DFT results

We ran HSE06 on a Si vacancy near the interface of SiO2 on 4H-SiC(11-20) (6.8 Å into the 4H-SiC from interface 2, at a site bonded to 4 C) (remark: one site in one model; a metastable level; the defect moves or rebonds away from this site; this method missed its lab check) and found that its +1/-1 trap level above the valence band edge of 4H-SiC is 2.06 eV.